We ran DFT (r2SCAN) on the (210) surface of cubic perovskite SrFeO3 (Pm-3m) (ending in half a plane of SrO over FeO2) and found that its magnetic moment within the atomic spheres of the uppermost Fe atoms is 2.99 μB.
When the (010) surface of alpha-AgF2 (Pbca) (ending in F over Ag) is calculated with DFT (r2SCAN), the magnetic moment within the atomic spheres of the uppermost Ag atoms is 0.48 μB.